PET-OMAD-S (machine-learned potential) predicts that Heusler ScPd2Ga has a modulus of rigidity (Hill average) of 27.18 GPa, a polycrystalline Young's modulus (Hill) of 76.38 GPa, a single-crystal elastic constant C11 of 150.3 GPa, a single-crystal elastic constant C12 of 126.2 GPa, a single-crystal elastic constant C44 of 46.42 GPa and a Hill-averaged Poisson ratio of 0.405.
DFT-PBE gives In2GaN3 [I-4m2, no. 119] a ΔEf of -0.03 eV per atom.
As measured, ZrC (Fm-3m) has a resistivity of 70 μΩ cm (cubic). DFT-PBEsol predicts that rock-salt zirconium carbide has a ρ(300 K) of 16.1 μΩ-cm.
DFT-PBEsol gives ruthenium monosilicide [P63/mmc, no. 194] a frequency of the lowest Γ-point optical mode (negative values denote imaginary frequencies) of 158.5 1/cm.
MACE-MPA-0 (machine-learned potential) gives Sc2AlN3 [P3m1] an atomic volume of 13.3 A^3/atom.
Measurements on TiSi (yeite, FeB type, Pnma) find a density of 4.24 g/cm³ (single crystal, calculated from EBSD cell and empirical formula). DFT-PBEsol gives titanium monosilicide [Fm-3m, no. 225] a crystal density of 3.947 g/cm^3, a ⟨dNN⟩ of 2.519 Å, a cell length a of 5.037 Å and a Si-site bond length averaged over the 6 nearest neighbours of 2.519 Å.
In the lab, Ti3Al (P63/mmc) shows a band gap of 0 eV (metallic, no gap). DFT (LDA) gives L12 trititanium aluminide [Pm-3m, no. 221] a computed band gap of 0.00 eV.
DFT-r2SCAN predicts that B2 ScAg (ε_[001] = +3%, uniaxial) has a product of resistivity and electron mean free path in the ab plane of 10.55 10⁻¹⁶ Ω m², a ρ × λ parallel to the c axis of 9.204 10⁻¹⁶ Ω m², a strain energy of 3.050 meV atom⁻¹ and a uniaxial stress σ (positive in tension) of 1.624 GPa.